Calculations on SiHCl3 + SiH4 → SiH3SiCl3 + H2 (silylation, gas phase) with ωB97M-V//ωB97X-D3(BJ) (remark: not checked against measurements) yield a ΔH‡(298 K) relative to separated reactants on the singlet surface of 293.7 kJ/mol. With B3LYP-D4/C-PCM, we obtain for the third transition structure along the Si–N scission pathway for the aqueous reaction of OH⁻ with silicon nitride modeled as a Si(NH2)2F-NHSiH3 cluster (2 further explicit waters, etchant at 1 mol/L, associative path; at this point: Si-N breaks and H transfer) a r(Si–N_leaving) of 2.370 angstrom and a magnitude of the unstable-mode frequency of 156 cm-1.